Computed values

crystal; method; distance to the nearest Cl atom (at the easiest hop's saddle) [Å]; height above the clean surface's outermost atom (at the easiest hop's saddle) [Å]; Bader charge (at the easiest hop's saddle) [e]; magnitude of its Hirshfeld spin moment (at the easiest hop's saddle) [μB]
single bismuth adatom on the chlorine-terminated (111) surface of silicon (one chlorine atom per top-layer atom); r2SCAN+rVV10; 3.84; 3.32; 0.05; 2.86